First-principles data

crystal, space group, method, result
half-Heusler TaIrSn, -, PET-OMat-S (machine-learned potential), bulk elastic modulus 188 GPa
ScPd2ZnGa2, P-3m1, PET-OMat-S (machine-learned potential), volume 16 Å³ per atom